Simulation summary

crystal, symmetry, method, result
ThSiC2, "P21/c, monoclinic", DFT (r2SCAN), density ρ 7.00 g/cm^3; decomposition energy ΔEd (compound minus competing phases) 335 meV per atom; E_coh 6.53 eV atom⁻¹
NaBa4Lu3H6O6, "R-3, rhombohedral", DFT (r2SCAN), density ρ 6.21 g/cm^3; decomposition energy ΔEd (compound minus competing phases) 9 meV per atom; E_coh 4.81 eV atom⁻¹
KTa7Nb2C9, "P4/mmm, tetragonal", DFT (r2SCAN), density ρ 11.17 g/cm^3; decomposition energy ΔEd (compound minus competing phases) 98 meV per atom; E_coh 7.81 eV atom⁻¹; DOS at EF 0.27 per eV per atom
ScAl, "Pbam, orthorhombic", DFT (r2SCAN), density ρ 3.08 g/cm^3; decomposition energy ΔEd (compound minus competing phases) -24 meV per atom; E_coh 4.29 eV atom⁻¹; DOS at EF 0.53 per eV per atom